DFT results

According to DFT-LDA, a neutral missing Zn atom (next to 7 Ga and 3 Zn) in Ga₇LaZn₅ (C2) (26-atom supercell) has a density of states within about 0.4 eV of the Fermi energy of 0.347 states/eV per atom.
According to DFT-LDA, As₂In₂Mg (P6₃/mmc) has a density of states within about 0.2 eV of the Fermi energy of 0.097 states/eV per atom.
At the DFT (PBEsol) level, NbNi₅ (P-1) shows a density of states within about 0.4 eV of the Fermi energy of 0.955 states/eV per atom.
According to HSE06 hybrid DFT, the (11-20) surface of InAl3As2Sb2 (P3m1) (4.2 Å film) has a calculated energy band gap of 2.27 eV.
According to r2SCAN+D4, substitutional P on the O site in haydeeite (Cl₂Cu₃H₆MgO₆) (substituted fraction x = 1/18) has a total spin moment m_s of the cell of 8 Bohr magnetons and a maximum site-projected spin moment of 0.708 Bohr magnetons.
At the PET-OMAD-S (machine-learned potential) level, Ba3Au (R-3m) shows a cell volume per atom of 50.2 A^3/atom.
At the r2SCAN+rVV10 level, a neutral H interstitial in KAgZrF6 (P312) (27-atom cell, from the pure elements) (remark: doubtful: it includes the strain energy of another functional's geometry) shows a defect formation energy of 1.14 eV.
According to r2SCAN meta-GGA, substitutional Rh on the Si site in A15 Mo₃Si (substituted fraction x = 1/8) has a density of states within about 0.4 eV of the Fermi energy of 0.505 states/eV per atom.